DFT results

AuHf2Pd2 (Cmcm, #63) by DFT-PBEsol -> V/N 18 Å³/atom
AgGaMg2S4 (I-42m, #121) by SevenNet-0 (machine-learned potential) -> V/N 23 Å³/atom
Mg3Y4Bi (R-3m) by PET-MAD-S 1.6 (machine-learned potential) -> V/N 27 Å³/atom
Ga2MnO4 (Fd-3m, #227) by DFT-PBEsol (remark: not the ground state) -> V/N 11 Å³/atom
BrClCuO2Sr2 (I4mm, #107) by DFT-r2SCAN -> V/N 19 Å³/atom
As2S4Sr (P1, #1) by AM05 -> V/N 26 Å³/atom
AgGe3Sr (I4mm, #107) by DFT-r2SCAN -> V/N 22 Å³/atom
YSc3Ni4 (R-3m) by PET-OMat-S (machine-learned potential) -> V/N 17 Å³/atom
Br4Cl2Cs2LaNa (I4/mmm, #139) by DFT-PBEsol -> V/N 36 Å³/atom
Br2CdFK (P2_1/m, #11) by DFT-r2SCAN -> V/N 29 Å³/atom
Hf3S2Se6Ta (P2/m, #10) by rVV10 -> V/N 24 Å³/atom
CdCsLiTe2 (I-4m2, #119) by DFT-HSE06 -> V/N 35 Å³/atom
La2MnPt3Si4 (P-4m2, #115) by SevenNet-l3i5 (machine-learned potential) -> V/N 18 Å³/atom
Au3InPd (Cmcm, #63) by DFT-r2SCAN -> V/N 18 Å³/atom
YInSe2 (R3m) by DFT-r2SCAN -> V/N 29 Å³/atom
AgBrSSr (P4/nmm, #129) by DFT-r2SCAN -> V/N 26 Å³/atom